Calculated properties

Formula & Symmetry & Case & Method & Shortest Al–O separation, defect charge +1 [Å] & Distance of the Al atom from the lattice site, charge +1 [Å] & Shortest Al–O separation, defect charge -1 [Å] & Distance of the Al atom from the lattice site, charge -1 [Å] \\
\hline
hafnium(IV) oxide & No. 137 & Al-on-Hf substitution & HSE & 1.80 & 0.56 & 1.84 & 0.01 \\